Calculated properties

Crystal  Symmetry  System  Method  Specific surface energy [J/m^2]
intermetallic Ti4AlBi2(100)  I4/mcm, tetragonal  Ti termination above Bi  r2SCAN meta-GGA  1.34